{"formula": "β-Si3N4(0001) with 6.0 OH and 6.0 NH per nm², carrying the product of O-H* + Ru(dmpd)2 → O-Ru(dmpd)* + Hdmpd", "case": "reaction Ru(dmpd)* + H2 → RuH(dmpd)* + H* (with that H on an atom that held the fragment), A = 1.50 nm², P = 10 Pa", "xc": "transition-state theory on rev-vdW-DF2//r2SCAN+rVV10", "remark": "not checked against measurements; the precursor's own reaction is doubtful; the product can fall back, so it assumes a further step that takes 1 s; the slab has a lower form", "lg(r_net / s⁻¹) per site, competing pathways excluded, T = 150 °C": -14.1, "lg(r_net / s⁻¹) per site, competing pathways excluded, T = 250 °C": -13.5, "lg(r_net / s⁻¹) per site, competing pathways excluded, T = 350 °C": -13.1, "lg(r_net / s⁻¹) per site, competing pathways excluded, T = 450 °C": -12.8}
{"formula": "a-SiO₂ slab with 4.1 surface OH per nm²", "case": "reaction [C6H5O]* + HfCl4 → Cl* + [C6H5O]HfCl3 at a full inhibitor layer of phenol (bound by phenol + OH* → C6H5O* + H2O; 4.1 per nm²), less one molecule per cell,, A = 1.45 nm², P = 10 Pa", "xc": "transition-state theory on r2SCAN+rVV10", "remark": "not checked against measurements; an unconfirmed saddle; one patch of a glass that a learned potential made; the slab has a lower form; with estimated vibrations", "lg(r_net / s⁻¹) per site, competing pathways excluded, T = 150 °C": -9.6, "lg(r_net / s⁻¹) per site, competing pathways excluded, T = 250 °C": -8.0, "lg(r_net / s⁻¹) per site, competing pathways excluded, T = 350 °C": -6.9}